Calculated properties

At the DFT (PBE) level, Mg2ZnO3 in P-3m1, no. 164 (remark: without LO-TO splitting) shows a highest-frequency Γ mode without LO–TO splitting of 598 cm⁻¹. According to MACE-MPA-0 (machine-learned potential), Co3Pd2Si10 in C2/m, no. 12 (remark: without LO-TO splitting) has a highest-frequency Γ mode without LO–TO splitting of 362 cm⁻¹. According to PET-OMat-S (machine-learned potential), TiTaRu2 in P4/mmm (remark: without LO-TO splitting) has a highest-frequency Γ mode without LO–TO splitting of 270 cm⁻¹. According to Stillinger-Weber (force field), CdHgZnSe3 in P3m1, no. 156 (remark: without LO-TO splitting) has a highest-frequency Γ mode without LO–TO splitting of 313 cm⁻¹.